Task: estimate the PBEsol result for an ordered alloy with Rh substituting for 1 of 16 Cu atoms in Cu [Fm-3m, No. 225] (charge-neutral Cu15Rh supercell (Im-3m) under uniaxial tensile stress along [110]) (remark: not checked against measurements; earlier instabilities weren't tested).
Answer: ideal tensile strength (first maximum of the true stress) 5.96 GPa, nominal tensile strain at the stress maximum 7.5 % and solute-induced relative change in the host's ideal strength in tension 5.1 %